Computed values

bare Ru(0001), reaction Hf(NO3)4 → HfN4O12* (with its ring open) at a full inhibitor layer of acetic acid (bound by AcOH → C2H3O2* + ½ H2; 7.6 per nm²), less one molecule per cell,, 1.57 nm² cell, gas at 10 Pa | transition-state theory on optB88-vdW//r2SCAN+rVV10 (remark: not checked against measurements; from a constrained structure, not a true saddle; the top may be a constrained point on the way into the layer; with estimated vibrations) | log kb (base 10, backward reaction, s⁻¹) at 250 °C: -3.9 | log10 of the reaction probability per impingement at T = 250 °C: -2.3
Si–C cleavage reaction of Si(OH)3-CH2SiH3 (a cluster modeling SiC or SiCO) with HF in water, no further explicit waters, etchant at 1 mol/L, associative path | ωB97M-V/SMD//B3LYP-D4 (remark: this method missed its lab check) | electronic energy of the entrance-channel complex relative to the separated-reactant asymptote: -30.0 kJ/mol | electronic energy ΔE of transition state 1 (hydrogen transfer and Si–F bond formation) referenced to the free reactants: 52.3 kJ/mol | E_elec rel. to isolated reactants (INT, adduct): 1.7 kJ/mol | ΔE(TS2, Si–C cleavage + H transfer) vs. separated reactants: 117.8 kJ/mol | electronic energy ΔE of the product complex referenced to the free reactants: -137.2 kJ/mol